Computed values

Compound  System  Theory  Remark  Reaction threshold energy from thermochemistry at 0 K [eV]
gas-phase dissociative ionization e⁻ + Ge(hmds)(OH) → Ge(OH)⁺ + hmds + 2 e⁻  hmds: bis(trimethylsilyl)amido  PBE0-D3(BJ)//ωB97X-D3(BJ)  not checked against measurements  10.72